DFT (r2SCAN) predicts that monoclinic KNbP₂O₈ [C2/c] has an abs(CQ) for Nb of 33.1 MHz, a highest nuclear quadrupole resonance frequency of niobium of 5.33 MHz, an electric field gradient Vzz at P of -5.42 ×10²¹ V/m² and a P-site field-gradient asymmetry parameter of 0.11. DFT (r2SCAN) predicts that Ba2Sr5B4S13 [C2/c] has an elastic tensor component C11 of 68.7 GPa, an elastic tensor component C12 of 24.3 GPa, an elastic tensor component C13 of 22.0 GPa, an elastic tensor component C22 of 64.0 GPa, an elastic tensor component C23 of 24.1 GPa and an elastic tensor component C33 of 70.1 GPa. r²SCAN+U gives ZnFe2O4 [P3m1] an average QTAIM charge of Zn of 1.35 e, an average QTAIM charge of Fe of 1.91 e and an average QTAIM charge of O of -1.29 e. DFT (r2SCAN) gives tetragonal NpCs₄F₁₀ [I4/m] a convex hull distance ΔE_hull of 0.0 meV atom⁻¹, a cohesive energy (E_coh) of 4.18 eV atom⁻¹, a crystallographic density Dx of 4.51 g/cm3 and a formation enthalpy with spin-orbit coupling of -3.140 eV atom⁻¹. DFT (r2SCAN) gives orthorhombic CrSr₂N₃ [Cmcm] a magnetic polarization J of 0.047 T and a P(EF) of 59 %. hybrid DFT (HSE06) gives rhombohedral Y₆Ca₁₃F₄₃ [R3] a calculated E_gap of 1.5 eV. r²SCAN+U+rVV10 gives In2VCl2F2 [C2/m] a net magnetic moment μ of 0.0 Bohr magnetons per atom. r²SCAN+U shifted to the HSE06 gap gives monoclinic RuCoSr₃O₆ [C2/c] a refractive index at 589 nm at 48° to the c axis of 2.13, a refractive index for 589 nm light polarised at an angle of 42° to the b-axis of 2.21 and a n(589 nm) at 35° from the a axis of 2.38.